Calculated properties

According to LDA, triclinic Ga6PSb5 (P1, triclinic) has a unit cell dimension a of 4.198 angstrom, a unit-cell edge length b of 6.901 angstrom and a cell length c of 11.08 angstrom.
According to GGA-PBEsol, tetragonal LaYV2O8 (I-4m2, tetragonal) has a theoretical minimum direct energy gap of 3.016 eV.
At the LDA level, the (11-20) surface of Be2Cd2HgTe5 (R3m) (6.4 Å film) shows a valence band maximum below the vacuum level of 5.4 eV.
At the PBEsol+D3(BJ) level, the (001) face of orthorhombic cesium monoxide (Pnnm, orthorhombic) (10.5 Å thin film) shows a valence band maximum below the vacuum level of 1.7 eV.
At the revPBE level, Sr2NbPbO6 (P4/mmm) shows a N(E) within ~0.4 eV of EF of 0.099 states/eV per atom.
According to HSE06+D3(BJ), the (110) face of cubic cadmium(II) oxide (F-43m, cubic) (5.4 Å thin film) has a valence band maximum below the vacuum level of 6.4 eV.
At the r²SCAN level, the (0001) surface of HfTi3 (P63/mmc) (9.3 Å film) shows a N(E) within ~0.2 eV of EF of 1.447 states/eV per atom.
According to LDA, indium-site magnesium in tetragonal In2SbAs (P-4m2, tetragonal) (sublattice concentration 1/16) (remark: doubtful: the cell isn't fully relaxed) has a substitution energy E_sub of -0.1 eV.
At the r²SCAN level, a (001) film of NiSi (about 11 Å thick) shows a workfunction of 4.5 eV.
According to r²SCAN, the (001) surface of B19 TiPt (Pmma) (4.8 Å film) (remark: doubtful: it includes the strain energy of another functional's geometry) has a surface energy σ of 1.8 J/m2.
At the r2SCAN+D3(BJ)-ATM level, Si substituting for Sb (site 3 of 4) in a sheet of Sb6SSe4Te4 (16.7% Si) (remark: doubtful) shows a valence band maximum below the vacuum level of 4.9 eV.
According to GGA-PBEsol, the (010) face of orthorhombic MgZn3O4 (Amm2, orthorhombic) (11.7 Å thin film) has an electron affinity of 5.9 eV.
According to GGA-PBE, a neutral B-on-Ni antisite in YNi2B2C (I4/mmm) (30-atom cell) (remark: doubtful: the average over energy may be far from the value at the Fermi level itself, and can even change the other way) has a N(E) within ~0.4 eV of EF of 0.400 states/eV per atom.
According to revPBE, a sheet of W2Te3S (remark: doubtful) has an electron affinity of 3.1 eV.
According to GGA-PBEsol, the (0001) surface of α-quartz SiO2 (P3121) (5.5 Å film) has a theoretical band gap of 3.5 eV. Experiment gives bulk SiO2 (quartz, P3121) a band gap of 9.0 eV (approximate).
At the r²SCAN level, a sheet of alpha-Hg2MoO4 (C2/c) (1 layer) shows a valence band maximum below the vacuum level of 7.3 eV.